The (110) surface of MoGeSi (I4mm) (9.2 Å film) was studied in BLYP (remark: doubtful: it includes the strain energy of another functional's geometry), where its surface formation energy equals 1.21 J/m2.
Neutral P on the Zn site in cubic lithium zinc phosphide (F-43m, no. 216) (24 atoms/cell) was studied in LDA (remark: doubtful), where its total spin magnetic moment of the cell equals 0.328 Bohr magnetons and its maximum local spin moment equals 0.033 Bohr magnetons.